DFT results

Ac2SiI2 (R-3m)
functional: r2SCAN+rVV10
rms displacement at 298 K (Ac, c): 0.104 Å
rms displacement at 298 K (Ac, perpendicular to c): 0.094 Å
rms displacement at 298 K (Si, c): 0.104 Å
rms displacement at 298 K (Si, perpendicular to c): 0.096 Å
rms displacement at 298 K (I, c): 0.116 Å
rms displacement at 298 K (I, perpendicular to c): 0.131 Å

K2CuNbSe4 (Fddd)
functional: r2SCAN+rVV10
rms displacement at 298 K (Nb, a): 0.096 Å
rms displacement at 298 K (Nb, b): 0.121 Å
rms displacement at 298 K (Nb, c): 0.120 Å
rms displacement at 298 K (Se, a): 0.128 Å
rms displacement at 298 K (Se, b): 0.157 Å
rms displacement at 298 K (Se, c): 0.154 Å